Calculated properties

Bi2ZrWO8 (space group C2), neutral Bi vacancy (site 2 of 2), 24-atom cell by DFT (PBEsol) (remark: doubtful) => net magnetic moment of the simulation cell (spin only) 0.334 μB, maximum atom-resolved spin moment 0.080 μB